DFT results

* a-HfO$_{2}$ (6.7 OH/nm²), surface Hf atom (bonded to 6 O, and to N of the adsorbate; 3.3 Å below the adsorbate-free surface's top heavy atom) beside intact adsorbed NF3, surface coverage 0.84 nm⁻²: r2SCAN on r2SCAN+rVV10 geometries (remark: one small patch, and a learned potential made the glass) Bader charge of Hf (ground state) 2.60 e, Bader charge of Hf (with the core hole, counting its charge) 2.74 e